DFT results

With rev-vdW-DF2, we obtain for an ordered monolayer of the carboxylic acid C19H38O2 (R-COOH → RCOO* + H*, R = octadecyl, H* on a surface anion) on bare monoclinic ZrO2(-111) (2.25 molecules per nm², 1 per cell) (remark: this kind of calculation missed its lab check) a monolayer height, measured from the uncoated surface's highest atom to the molecules' highest atom with H omitted of 10.5 angstrom.

With binary-encounter-Bethe (BEB) theory on Hartree-Fock orbitals with an ωB97M-V threshold, we obtain for gaseous SeOF (name: fluorooxoselenium) (remark: not checked against measurements) a total electron-impact ionization cross section Q_ion(100 eV) of 5.35 Å², a total electron-impact ionization cross section Q_ion(200 eV) of 4.59 Å², a total electron-impact ionization cross section Q_ion(500 eV) of 2.87 Å² and a total electron-impact ionization cross section Q_ion(1000 eV) of 1.79 Å².

With r²SCAN+rVV10, we obtain for an inhibitor layer of acetylacetone (enol) (bound by Hacac + OH* → C5H7O2* + H2O) on wurtzite CoO(0001) with 5.7 bridging OH per nm² (a model of native cobalt oxide) (1.40 nm² cell) (remark: this method missed its lab check on layers' densities and losses) a mean reaction energy of the molecules added between 0 and 0.7 per nm² of -0.88 eV, a mean reaction energy of the molecules added between 0.7 and 1.4 per nm² of -0.89 eV, a mean reaction energy of the molecules added between 1.4 and 2.1 per nm² of -0.97 eV, a mean reaction energy of the molecules added between 2.1 and 2.8 per nm² of -0.66 eV and a mean reaction energy of the molecules added between 2.8 and 3.6 per nm² of 0.16 eV.

Calculations on the reaction Ru(acac)2(CO)2(g) + 6 Al(C2H5)3(g) → RuAl6(s) + 2 CH3CCC(CH3)O(g) + 11 C2H4(g) + 7 C2H6(g) + 2 CO(g) + H2(g) + 2 H2O(g) (acac: acetylacetonate) with r²SCAN+rVV10//rev-vdW-DF2 (remark: this method missed its lab check, putting depositions too far uphill) yield a ZPE-uncorrected reaction energy (electronic energies only) of 9.28 eV, a ΔG_rxn (200 °C, each gas at 1 bar) of -3.52 eV, a ΔG_rxn (300 °C, each gas at 1 bar) of -5.96 eV and a ΔG_rxn (400 °C, each gas at 1 bar) of -8.36 eV.

Calculations on the gas-phase dissociation ZrMe⁻ → Zr⁻ + CH3 with ωB97M-V//ωB97X-D3(BJ) (remark: not checked against measurements; an atom's spin-orbit lowering may be too small) yield an energy of dissociation at 0 K of 2.93 eV.

With r²SCAN+rVV10, we obtain for acetylacetone (enol) adsorbed on α-cristobalite SiO2(101) with 2.4 OSiMe3 and 2.4 OH per nm² (coverage 0.61 per nm², intact) (remark: distant slab atoms move, so it may depend on the cell's size; one of several forms of this termination; at best metastable, as a reacted form is lower in r2SCAN+rVV10) a surface distortion energy of 0.22 eV, an adsorbate deformation energy of 0.02 eV, an adsorbate-surface interaction energy E_int at the adsorbed geometry of -1.00 eV and a nonlocal dispersion contribution to the adsorption energy of -0.40 eV.

With HSE06 on r²SCAN geometries, we obtain for an O atom (bonded to 3 In and 1 Zn; 3.29 Å from the defect) at an O vacancy (charge +2; the missing O was bonded to 3 In and 1 Zn; nearest metals In at 2.3 Å, In at 2.7 Å, Zn at 2.7 Å, In at 2.8 Å and In at 3.4 Å) in amorphous indium gallium zinc oxide with an atomic ratio of In:Ga:Zn = 5:1:3 (remark: such values missed their lab check; a learned potential made the glass; includes a lasting rearrangement of the glass) a NQCC C_Q for ¹⁷O of -1.80 MHz.

With ωB97X-D3(BJ), we obtain for the gas-phase ligand exchange MoOF4 + BH3 → MoH(O)F3 + BH2F a length of the newly formed B–F bond in the second product of 1.32 angstrom, a MBO of the newly formed B–F bond in product 2 of 1.21 and a charge on the boron centre in the second product by Hirshfeld partitioning of 0.26 e.

With PBEsol, we obtain for SrTiO₃ (perovskite, 8 f.u. cell, 1 Sn in place of Ti) (stress-free, space group R3) (remark: not checked against measurements) a computed energy band gap of 2.22 eV.

Calculations on ruthenium aluminide (Pm3̄m) (in biaxial tension in (111), equal strains in the plane, free along its normal) with RPBE (remark: not checked against measurements; in r2SCAN an instability sets in before the peak) yield a theoretical biaxial strength at the first true-stress peak of 31.8 GPa and a biaxial engineering strain at peak stress of 18 %.

With LAK on r²SCAN geometries, we obtain for an In atom (with a share of the trapped electrons; neighbours O at 2.03, 2.13, 2.44 and 2.56 Å; nearest metal In at 2.98 Å; 3.06 Å from the defect) at interstitial H (charge -1; as a hydroxyl; nearest metals Zn at 2.4 Å, Zn at 2.4 Å, Zn at 2.4 Å, Zn at 2.9 Å and Zn at 3.0 Å) in InGaZnO₄ in the amorphous state (remark: such values missed their lab check, which had only other elements; a learned potential made the glass; metals trap two of the electrons, and in HSE06 such forms are almost never as stable as charge +1; includes a lasting rearrangement of the glass; the sign means little, as η is near 1) a ¹¹⁵In nuclear quadrupole coupling constant (C_Q) of -421 MHz and an asymmetry parameter η of the electric field gradient tensor of 0.92.

Calculations on a Cl atom (bonded to 3 Ru of the surface; one of 4 alike) of reacted SnCl4 (split into Sn (on Ru) and 4 × Cl (on Ru)) on clean Ru(0001) surface (coverage 0.99 per nm²) with RPBE ΔSCF on r²SCAN+rVV10 geometries (remark: its lab check passed, but had no case like this; other products may be lower) yield a Cl 2p3/2 core-level binding energy relative to EF (calibrated against one experimental peak) of 198.87 eV.

Calculations on SiH₃SiH₂SiH₂* → SiH₃SiH₂* + SiH₂* on the Si-terminated TiSi(210) surface (b < c < a) with rev-vdW-DF2 yield a transition-state Si–Si bond length for the bond being broken of 3.42 angstrom, a magnitude of the TS imaginary frequency with the slab atoms held fixed of 96 cm⁻¹, a net Bader charge of the adsorbate at the transition state of -0.95 e and a zero-point vibrational energy correction to the forward reaction barrier of -0.05 eV.

With a mean-field microkinetic model on rev-vdW-DF2 (worse than guessing on published processes), we obtain for thermal ALD of IrSi on Si-terminated IrSi(011) (axes b < a < c) from IrCl(CO)3, then SiH3CH3 (doses: 10 Pa for 2 s then 100 Pa for 10 s, with 5 s purges) (remark: this model missed its lab check; growth from the precursor alone may be false; the model has no sink for the precursor's carbon, so any that stays limits growth; some by-products' volatility is assumed; no growth of IrSi, with solid C favoured; that may be false, as this functional puts deposition too far uphill) a net Ir deposition per ALD cycle at 100 °C of 0.00 atoms/nm² and a net Si deposition per ALD cycle at 100 °C of 0.00 atoms/nm².

With r2SCAN, we obtain for the bcc Mo(110) / Si-terminated fluorite CoSi2(111) junction (listed from the bottom up, matched at 12:7 surface cells, strained by up to 1.7%, each crystal's close-packed rows turned from the last one's by 24°) (remark: this method missed its lab check; an idealized interface) a work of adhesion between lower Mo and upper CoSi₂ of 3.73 J/m2.

With HSE06, we obtain for Au_Mo in free-standing monolayer 2H-MoTe₂ (remark: such sites, shapes and spins missed their lab check) a nearest-neighbour Au–Te distance in charge state -1 of 2.63 angstrom, a Bader charge of Au for the defect in charge state -1 of -0.38 e, a nearest-neighbour Au–Te distance in charge state -2 of 2.63 angstrom and a Bader charge of Au for the defect in charge state -2 of -0.36 e.

With PBEsol on r²SCAN+rVV10 geometries, we obtain for perovskite SrTiO₃ with 1 Y substituting for Ti and 1 H interstitial per 4 formula units (lowest arrangement found, stress-free, space group P1, pseudocubic axes a ≤ b ≤ c) (remark: not checked against measurements) an average Born effective charge of Y along the a axis of 4.81 e, an average Born effective charge of Y along the b axis of 3.83 e, a mean Z*cc(Y) of 4.89 e, an average Born effective charge of O along the a axis of -2.98 e, an average Born effective charge of O along the b axis of -2.63 e and a mean Z*cc(O) of -2.60 e.

Calculations on substitutional nitrogen complexed with a fluorine interstitial defect in diamond-cubic germanium (at the measured lattice, charge 0) with r2SCAN (remark: such values missed their lab check; one k-point can split like atoms by about 0.3 eV) yield an initial-state Ge 2p BE shift vs. pristine bulk (one atom, 4.9 Å from defect center) of -0.10 eV.

With optB88-vdW//r²SCAN+rVV10, we obtain for the reaction EtOH → C2H5O* + H* (by C-H scission, with further changes of bonds; EtOH = ethanol) on pristine C54-TiSi₂(001) (1.57 nm² cell) (remark: r2SCAN+rVV10 missed its lab check on barriers; the slab has a lower form) an Ea from the adsorbed state of 1.35 eV and a TS energy relative to separated reactants of 0.15 eV.

Calculations on the gas-phase electron-impact dissociative ionization e + ReO₂F₃ → ReOF₃⁺ + O + 2e with ωB97M-V//ωB97X-D3(BJ) (remark: not checked against measurements) yield a reaction threshold energy from thermochemistry at 0 K of 15.15 eV.

With B2GP-PLYP-D3(BJ)//ωB97X-D3(BJ), we obtain for gaseous Ni(CO)3(NH3) (name: amminetricarbonylnickel) (remark: not checked against measurements; the double hybrid and the other functionals disagree) an adiabatic ionization potential of 9.06 eV.

With rev-vdW-DF2 on r²SCAN+rVV10 geometries, we obtain for the reaction B-N + HF → B-F + H-N of one molecule with one B-N bond in sp²-bonded amorphous phase of BN (at one 1.42 Å bond picked as typical, with the attacked B bonded to 3 N, and the leaving N to 3 B at angles of 102° and 115° to the bond) (remark: the same calculation in r2SCAN+rVV10 missed its lab check on reaction energies; the glass is a bond-switching model; the molecule splits at another bond first; the attacked bond doesn't fully break) a ΔE_rxn (vs. free molecule + empty glass, negative = favourable) of -0.70 eV.

With ωB97M-V//ωB97X-D3(BJ), we obtain for gaseous SiBrI2 (name: bromodiiodosilyl radical) an I 5p character of the orbital vacated on vertical ionization of 35 %, a Si 3p character of the orbital vacated on vertical ionization of 30 %, a Si 3s character of the orbital vacated on vertical ionization of 19 %, a Br 4p character of the orbital vacated on vertical ionization of 12 % and a r_rms of the orbital vacated on vertical ionisation of 2.2 angstrom.

Calculations on the reaction In(CH3COO)2* + CH3COOH(g) → In(CH3COO)3* + H* (on O) at a top In atom (originally bonded to 5 O) on bare bixbyite In₂O₃(111) surface (1.78 nm² cell) with RPBE//r²SCAN+rVV10 (remark: not checked against measurements; a state may be metastable) yield a ΔE_rxn for the ligand-uptake step of -0.87 eV.